Computed values

PBEsol predicts that cation-deficient wurtzite AlN with 2.08% of cation sites vacant to compensate Hf on 6.25% of cation sites ((0001) film at -2% biaxial strain, one quasi-random Al44Hf3N48 cell, single domain) (remark: not checked against measurements) has a C11 of 372 GPa, a C12 of 161 GPa, a C13 of 112 GPa, a C33 of 355 GPa and a C44 of 91 GPa.

LDA gives Sc-doped polar orthorhombic ZrO₂ (Pca2₁) with Sc on 6.25% of cation sites and charge-compensating vacancies on 1.56% of O sites ((001) film at -1% biaxial strain, one quasi-random Zr30Sc2O63 cell, single domain, axis 1 the long one and 3 along the polarization as counted from fluorite) (remark: not checked against measurements) a C11 of 413 GPa, a C22 of 392 GPa, a C33 of 398 GPa, a C23 of 144 GPa, a C13 of 141 GPa and a C12 of 187 GPa.

r²SCAN predicts that wurtzite GaN alloyed with Be and Zr at 16.7% and 16.7% of the cation sites, respectively (stress-free, one quasi-random Ga32Be8Zr8N48 cell, single domain) (remark: not checked against measurements) has a C11 of 294 GPa, a C12 of 132 GPa, a C13 of 118 GPa, a C33 of 281 GPa and a C44 of 86 GPa.

r²SCAN predicts that Sc-doped wurtzite AlN with Sc on 8.33% of cation sites ((0001) film at -2% biaxial strain, one quasi-random Al44Sc4N48 cell, single domain) (remark: not checked against measurements) has a C11 of 410 GPa, a C12 of 168 GPa, a C13 of 120 GPa, a C33 of 387 GPa and a C44 of 106 GPa.

HSE06 gives wurtzite AlN with Mg on 6.25% of the cation sites and compensating vacancies on 2.08% of the N sites (stress-free, one quasi-random Al45Mg3N47 cell, single domain) (remark: not checked against measurements) a C11 of 370 GPa, a C12 of 134 GPa, a C13 of 107 GPa, a C33 of 336 GPa and a C44 of 111 GPa.

r2SCAN+rVV10 gives Al-substituted polar orthorhombic ZrO₂ with Al on 6.25% of cation sites, having compensating vacancies on 1.56% and uncompensated vacancies on 1.56% of its O sites (stress-free, one quasi-random Zr30Al2O62 cell, single domain, axis 1 the long one and 3 along the polarization as counted from fluorite) (remark: not checked against measurements) a C11 of 314 GPa, a C22 of 374 GPa, a C33 of 369 GPa, a C23 of 124 GPa, a C13 of 92 GPa and a C12 of 126 GPa.

PBEsol predicts that Sc-doped wurtzite AlN with Sc on 25% of cation sites ((0001) film at +2% biaxial strain, one quasi-random Al36Sc12N48 cell, single domain) (remark: not checked against measurements) has a C11 of 294 GPa, a C12 of 132 GPa, a C13 of 126 GPa, a C33 of 173 GPa and a C44 of 112 GPa.

r²SCAN predicts that wurtzite AlN with Zn on 8.33% of the cation sites and Hf on 8.33% of the cation sites ((0001) film at +1% biaxial strain, one quasi-random Al40Zn4Hf4N48 cell, single domain) (remark: not checked against measurements) has a C11 of 346 GPa, a C12 of 128 GPa, a C13 of 112 GPa, a C33 of 297 GPa and a C44 of 112 GPa.

r2SCAN+rVV10 predicts that Sc-doped polar orthorhombic Hf₀.₅Zr₀.₅O₂ (Pca2₁) with Sc on 12.5% of cation sites and charge-compensating vacancies on 3.12% of O sites ((001) film at -2% biaxial strain, one quasi-random Hf14Zr14Sc4O62 cell, single domain, axis 1 the long one and 3 along the polarization as counted from fluorite) (remark: not checked against measurements; the polar phase is strongly distorted) has a C11 of 388 GPa, a C22 of 433 GPa, a C33 of 444 GPa, a C23 of 162 GPa, a C13 of 117 GPa and a C12 of 194 GPa.

LDA predicts that polar orthorhombic (Pca21) Hf0.5Zr0.5O2 with La on 3.12% of the cation sites, Ga on 3.12% of the cation sites and compensating vacancies on 1.56% of the O sites (stress-free, one quasi-random Hf15Zr15LaGaO63 cell, single domain, axis 1 the long one and 3 along the polarization as counted from fluorite) (remark: not checked against measurements) has a C11 of 375 GPa, a C22 of 356 GPa, a C33 of 344 GPa, a C23 of 114 GPa, a C13 of 114 GPa and a C12 of 150 GPa.

r2SCAN+rVV10 gives Nd-doped polar orthorhombic HfO₂ (Pca2₁) with Nd on 6.25% of cation sites and charge-compensating vacancies on 1.56% of O sites (stress-free, one quasi-random Hf30Nd2O63 cell, single domain, axis 1 the long one and 3 along the polarization as counted from fluorite) (remark: not checked against measurements) a C11 of 375 GPa, a C22 of 384 GPa, a C33 of 380 GPa, a C23 of 127 GPa, a C13 of 114 GPa and a C12 of 146 GPa.

LDA gives ZnO in the wurtzite structure (stress-free, single domain) a C11 of 221 GPa, a C12 of 139 GPa, a C13 of 124 GPa, a C33 of 239 GPa and a C44 of 38 GPa.

r2SCAN+rVV10 predicts that Be-doped polar orthorhombic Hf₀.₅Zr₀.₅O₂ (Pca2₁) with Be on 3.12% of cation sites and charge-compensating vacancies on 1.56% of O sites ((001) film at 0% biaxial strain, one quasi-random Zr16Hf15BeO63 cell, single domain, axis 1 the long one and 3 along the polarization as counted from fluorite) (remark: not checked against measurements) has a C11 of 366 GPa, a C22 of 385 GPa, a C33 of 376 GPa, a C23 of 124 GPa, a C13 of 108 GPa and a C12 of 142 GPa.

LDA gives polar o-ZrO₂ co-doped on the cation sublattice with Gd (6.25%) and Ta (6.25%) (stress-free, one quasi-random Zr28Gd2Ta2O64 cell, single domain, axis 1 the long one and 3 along the polarization as counted from fluorite) (remark: not checked against measurements) a C11 of 391 GPa, a C22 of 387 GPa, a C33 of 362 GPa, a C23 of 132 GPa, a C13 of 128 GPa and a C12 of 163 GPa.

HSE06 predicts that Y-doped wurtzite Ga₀.₇₅Sc₀.₂₅N with Y on 12.5% of cation sites (stress-free, one quasi-random Ga30Sc12Y6N48 cell, single domain) (remark: not checked against measurements) has a C11 of 263 GPa, a C12 of 139 GPa, a C13 of 120 GPa, a C33 of 201 GPa and a C44 of 79 GPa.

HSE06 gives wurtzite GaN alloyed with Mg and Si at 12.5% and 12.5% of the cation sites, respectively (stress-free, one quasi-random Ga36Mg6Si6N48 cell, single domain) (remark: not checked against measurements) a C11 of 348 GPa, a C12 of 128 GPa, a C13 of 97 GPa, a C33 of 367 GPa and a C44 of 97 GPa.

r2SCAN+rVV10 gives La-doped wurtzite AlN with La on 16.7% of cation sites ((0001) film at +1% biaxial strain, one quasi-random Al40La8N48 cell, single domain) (remark: not checked against measurements) a C11 of 276 GPa, a C12 of 122 GPa, a C13 of 102 GPa, a C33 of 295 GPa and a C44 of 83 GPa.

r²SCAN gives GaN in the wurtzite structure ((0001) film at -3% biaxial strain, single domain) (remark: not checked against measurements) a C11 of 414 GPa, a C12 of 180 GPa, a C13 of 109 GPa, a C33 of 467 GPa and a C44 of 91 GPa.

r2SCAN+rVV10 gives wurtzite BeO (stress-free, single domain) (remark: not checked against measurements) a C11 of 465 GPa, a C12 of 128 GPa, a C13 of 88 GPa, a C33 of 506 GPa and a C44 of 149 GPa.

HSE06 predicts that Sc-doped wurtzite GaN with Sc on 29.2% of cation sites (stress-free, one quasi-random Ga34Sc14N48 cell, single domain) (remark: not checked against measurements) has a C11 of 300 GPa, a C12 of 138 GPa, a C13 of 120 GPa, a C33 of 261 GPa and a C44 of 83 GPa.

HSE06 predicts that wurtzite Al₀.₆₇Sc₀.₃₃N alloyed with Ca and Hf at 8.33% and 8.33% of the cation sites, respectively (stress-free, one quasi-random Al24Sc16Hf4Ca4N48 cell, single domain) (remark: not checked against measurements) has a C11 of 268 GPa, a C12 of 149 GPa, a C13 of 131 GPa, a C33 of 149 GPa and a C44 of 101 GPa.

HSE06 predicts that polar o-HfO₂ co-doped on the cation sublattice with Sc (6.25%) and Ta (6.25%) (stress-free, one quasi-random Hf28Sc2Ta2O64 cell, single domain, axis 1 the long one and 3 along the polarization as counted from fluorite) (remark: not checked against measurements) has a C11 of 367 GPa, a C22 of 418 GPa, a C33 of 411 GPa, a C23 of 131 GPa, a C13 of 101 GPa and a C12 of 139 GPa.

HSE06 gives wurtzite GaN alloyed with Ca and Ti at 12.5% and 12.5% of the cation sites, respectively (stress-free, one quasi-random Ga36Ca6Ti6N48 cell, single domain) (remark: not checked against measurements) a C11 of 284 GPa, a C12 of 130 GPa, a C13 of 106 GPa, a C33 of 275 GPa and a C44 of 78 GPa.

r2SCAN+rVV10 gives Se-doped wurtzite Zn₀.₆₇Mg₀.₃₃O (2.08% anion substitution) (stress-free, one quasi-random Zn32Mg16O47Se cell, single domain) (remark: not checked against measurements) a C11 of 203 GPa, a C12 of 121 GPa, a C13 of 107 GPa, a C33 of 191 GPa and a C44 of 42 GPa.